[AM05] InTl2ScCl6 in R3: energy of formation = -1.51 eV per atom
[SCAN+rVV10] InZnAuHf in F-43m: energy of formation = -0.29 eV per atom
[PET-MAD-S 1.6 (machine-learned potential)] GaIn3As4 in P2/m: energy of formation = -0.05 eV per atom
[PET-OMAD-S (machine-learned potential)] CuAuSrGe2 in I-4m2: energy of formation = -0.46 eV per atom